Simulation summary

| Crystal | Symmetry | Theory | Remark | Energy of mixing from SnP and SiP in the R3m structure [meV/atom] |
|---|---|---|---|---|
| SnSi2P3 | P1 | PBEsol | doubtful: it includes the strain energy of another functional's geometry | 20.12 |